## LaPt3Au2 in P6/mmm
r2SCAN meta-GGA results
imaginary dielectric function ε2 (interband only) at 0.5 eV: 36
imaginary dielectric function ε2 (interband only) at 0.75 eV: 33
imaginary dielectric function ε2 (interband only) at 1 eV: 35
imaginary dielectric function ε2 (interband only) at 1.25 eV: 44
imaginary dielectric function ε2 (interband only) at 1.5 eV: 31
imaginary dielectric function ε2 (interband only) at 2 eV: 23